First-principles data

Calculations on a neutral Ga-on-Rh antisite in Sc3RuRh2Ga3 (P-62m) (27-atom cell) with r²SCAN yield a mean radial displacement of the defect's first coordination shell (positive outward) of 0.064 Å and a greatest distance moved by any host atom of 0.096 Å.

Calculations on the point defect Cd_Cu in wurtzite-stannite Cu2S4SiZn (1 of 8 replaced) with r²SCAN yield a unit-cell edge length a of 7.536 Å, a b-axis length of 6.406 Å, a lattice parameter c of 6.126 Å, a mean dopant–neighbour distance over the 4 closest atoms of 2.508 Å and a change in average atomic volume of 3.186 %.

With GAM, we obtain for a sheet of monoclinic S10SnW4 (#8) (1-layer) an ionization potential (IP) of 5.4 eV.

Calculations on monoclinic InO8Sc4Tl3 (#6) with SevenNet-l3i5+D3(BJ) (machine-learned potential) yield a formation energy from the elements of -2.4 eV per atom.

With PBEsol, we obtain for a neutral Ta-on-Nb antisite (site 1 of 2) in TaNb4C5 (R-3m) (40-atom cell) a density of states within about 0.4 eV of the Fermi energy of 0.349 states/eV per atom.

Calculations on the point defect v_Rh (q = 0) in tetragonal CoInRhTi (#119) (vs. pure elements, 32 atoms/cell) with MACE-MPA-0 (machine-learned potential) yield a defect formation energy of 1.3 eV.

Calculations on tetragonal AgCoHf4 (#123) with r²SCAN (remark: doubtful) yield a volume of 19 Å³/atom.

Calculations on hexagonal Hf2Se (#194) with optB88-vdW yield a calculated energy gap of 0.0 eV.